Simulation summary

Be2Zn2TeSe3 in Pm
functional: r2SCAN
volume: 21.2 Å³ per atom